Calculated properties

bare tetragonal SrTiO3(001), TiO2-ended, ordered monolayer of the amine C8H19N (R-NH2 → RNH2*, R = octyl), 4.95 molecules per nm², 3 per cell
functional: BEEF-vdW on rev-vdW-DF2 geometries
remark: not checked against measurements
reaction energy per molecule (from the uncoated surface and the gas, negative if favourable): -1.24 eV

clean platinum (111) surface, ordered monolayer of the carboxylic acid C8H8O2 (R-COOH → RCOO* + ½ H2, R = benzyl), 3.75 molecules per nm², 1 per cell
functional: BEEF-vdW on rev-vdW-DF2 geometries
remark: not checked against measurements
reaction energy per molecule (from the uncoated surface and the gas, negative if favourable): -0.30 eV
work function of the uncoated surface: 5.92 eV

clean silver (111) surface, ordered monolayer of the carboxylic acid C12H25NO2 (R-COOH → RCOO* + ½ H2, R = 11-aminoundecyl), 4.63 molecules per nm², 1 per cell
functional: optB88-vdW on rev-vdW-DF2 geometries
remark: not checked against measurements
reaction energy per molecule (from the uncoated surface and the gas, negative if favourable): -1.69 eV

bare rutile SnO2(110), ordered monolayer of the amine C12H27N (R-NH2 → RNH2*, R = dodecyl), 2.33 molecules per nm², 1 per cell
functional: r²SCAN+rVV10 on rev-vdW-DF2 geometries
remark: not checked against measurements; sensitive to the slab's thickness
reaction energy per molecule (from the uncoated surface and the gas, negative if favourable): -3.12 eV

bare TiN(100), ordered monolayer of the phosphonic acid C6H2F5O3P (R-PO(OH)2 → RPO3H* + ½ H2, R = pentafluorophenyl), 2.8 molecules per nm², 1 per cell
functional: rev-vdW-DF2
remark: not checked against measurements
reaction energy per molecule (from the uncoated surface and the gas, negative if favourable): -3.11 eV
reaction energy per area (from the uncoated surface and the gas, negative if favourable): -8.7 eV/nm²
work function of the uncoated surface: 3.20 eV

bare rutile TiO2(110), ordered monolayer of the thiol C6H5F9S (R-SH → RS* + H*, R = 1H,1H,2H,2H-perfluorohexyl, H* on a surface anion), 2.09 molecules per nm², 2 per cell
functional: optB88-vdW on rev-vdW-DF2 geometries
remark: not checked against measurements; sensitive to the slab's thickness
reaction energy per molecule (from the uncoated surface and the gas, negative if favourable): -1.68 eV

clean iridium (111) surface, ordered monolayer of the sulfonic acid C18H38O3S (R-SO3H → RSO3* + ½ H2, R = octadecyl), 4.49 molecules per nm², 2 per cell
functional: optB88-vdW on rev-vdW-DF2 geometries
remark: not checked against measurements; a thicker slab probably binds a little more strongly
reaction energy per molecule (from the uncoated surface and the gas, negative if favourable): -3.14 eV

bare La2O3(0001) in its hexagonal polymorph, ordered monolayer of the amine C4H11N (R-NH2 → RNH2*, R = butyl), 3.74 molecules per nm², 2 per cell
functional: rev-vdW-DF2
remark: not checked against measurements
reaction energy per molecule (from the uncoated surface and the gas, negative if favourable): -0.98 eV
reaction energy per area (from the uncoated surface and the gas, negative if favourable): -3.7 eV/nm²